When Co_{Li} (site 1 of 2) in Li₂BeSiTe₄ (I4̄, #82) (1-in-8 replacement) is calculated with DFT (PBEsol), the total magnetic moment per cell is 2 μ_B and the largest atomic spin magnetic moment is 1.575 μ_B. We ran DFT (PBEsol) on S substituting for O (next to 4 Nd) in Nd2Sn2O7 (Fd-3m) (1 in 28) and found that its total magnetic moment per cell is 24 μ_B and its largest atomic spin magnetic moment is 2.866 μ_B. When a neutral Y interstitial in Y6UO12 (R-3) (38-atom cell) is calculated with DFT (PBEsol), the total magnetic moment per cell is 3 μ_B and the largest atomic spin magnetic moment is 1.215 μ_B. We ran DFT (r2SCAN) on Liᵢ⁰ in Rb₂KTlI₄ (P2/m, #10) (simulation box of 32 atoms) and found that its total magnetic moment per cell is 1 μ_B and its largest atomic spin magnetic moment is 0.218 μ_B. When Te_{Cl} in Rb₂AgCuBr₄Cl₂ (I4/mmm, #139) (1-in-8 replacement) is calculated with DFT (r2SCAN) (remark: doubtful), the total magnetic moment per cell is 0.111 μ_B and the largest atomic spin magnetic moment is 0.023 μ_B. We ran r²SCAN+D4 on Hg substituting for In in InGaAlN3 (Cc) (1 in 6) and found that its total magnetic moment per cell is 1 μ_B and its largest atomic spin magnetic moment is 0.468 μ_B. We ran SOGGA11-X on Bi substituting for Si in BaSi2 (P4332) (1 in 32) and found that its total magnetic moment per cell is 1 μ_B and its largest atomic spin magnetic moment is 0.062 μ_B. When V_{Sb}⁰ (site 3 of 3) in GaAl₃AsSb₃ (P3m1, #156) (simulation box of 32 atoms) is calculated with optB86b-vdW (remark: doubtful), the total magnetic moment per cell is 0.334 μ_B and the largest atomic spin magnetic moment is 0.020 μ_B. When La_{Zr} in reidite (ZrSiO₄) (1-in-4 replacement) is calculated with BLYP, the total magnetic moment per cell is 0.999 μ_B and the largest atomic spin magnetic moment is 0.180 μ_B. When a neutral Cu interstitial in CaMg2S3 (P-3m1) (24-atom cell) is calculated with DFT (LDA) (remark: doubtful), the total magnetic moment per cell is 0.000 μ_B and the largest atomic spin magnetic moment is 0.000 μ_B. When V_{Sr}⁰ in LiSrP (P4/nmm, #129) (simulation box of 24 atoms) is calculated with vdW-DF-cx (remark: doubtful), the total magnetic moment per cell is 0.170 μ_B and the largest atomic spin magnetic moment is 0.021 μ_B. When Te_{Bi} in Sr₃Bi₂ (R3̄, #148) (16.7% Te substitution) is calculated with DFT (r2SCAN) (remark: doubtful: two programs disagree under PBEsol), the total magnetic moment per cell is 0.998 μ_B. We ran r²SCAN+D4 on Bi_{Mg} in MgCdTe₂ (Pmc2₁, #26) (1-in-8 replacement) and found that its total magnetic moment per cell is 1 μ_B and its largest atomic spin magnetic moment is 0.430 μ_B. We ran DFT (PBEsol) on Zr_{Fe} in FeGe₂ (I4/mcm, #140) (1-in-8 replacement) (remark: doubtful) and found that its total magnetic moment per cell is 8.221 μ_B. We ran PBEsol+D3(BJ) on V_{Au}⁰ (next to 3 As) in Sr₂Au₂PAs (P6̄m2, #187) (simulation box of 24 atoms) (remark: doubtful) and found that its total magnetic moment per cell is 0.333 μ_B and its largest atomic spin magnetic moment is 0.029 μ_B. When Pd substituting for Nb in ferroelectric LiNbO3 (R3c) (1 in 8) is calculated with DFT (PBEsol), the total magnetic moment per cell is 1 μ_B and the largest atomic spin magnetic moment is 0.229 μ_B.